AgNi2GaF8 in Cmmm by r2SCAN+rVV10 => maximum local spin moment 1.758 μ_B
AuCuIn, (001)-oriented film, ~14 Å thick, indexed on the ordered crystal's axes by HISS => density of electronic states g(E) within roughly 0.2 eV on either side of the Fermi level 0.244 states/eV per atom
LiTlCl4 in C2/m by DFT (LDA) => calculated maximum gap around the Fermi energy 1.930 eV, calculated ε(lowest unoccupied) − ε(highest occupied) 1.930 eV
Cd4Zr3ScBi4 in I-42m by BEEF-vdW => ΔH_f -0.2 eV atom⁻¹
Nb5Se4 in I4/m by DFT-PBEsol => density of electronic states g(E) within roughly 0.4 eV on either side of the Fermi level 0.538 states/eV per atom
Cu2CdSnSSe3 in Cm by DFT (r2SCAN) => lattice parameter a 8.174 angstrom, b-axis length 8.187 angstrom, cell length c 6.962 angstrom
VFePt2 in P4/mmm by PBEsol+DMFT => largest persistent d-electron local moment in the paramagnet 1.787 μ_B, largest instantaneous d-electron local moment 2.402 μ_B
PtGaAl4 in I4_1/amd by DFT (LDA) => density of electronic states g(E) within roughly 0.4 eV on either side of the Fermi level 0.236 states/eV per atom